* tetragonal Ca2MgNi4Al3 [P-4m2]: r2SCAN density of states within about 0.2 eV of the Fermi level 0.509 states/eV per atom